Calculated properties

Calculations on Pd in Fm-3m with DFT (PBE) yield an average DOS within approximately ±0.2 eV of the Fermi level of 2.248 states/eV per atom and a mean Fermi velocity ⟨v_F⟩ of 2.766 10⁵ m/s.
Calculations on B2 GaRu in Pm-3m with r2SCAN meta-GGA yield an average DOS within approximately ±0.2 eV of the Fermi level of 0.850 states/eV per atom and a mean Fermi velocity ⟨v_F⟩ of 4.972 10⁵ m/s.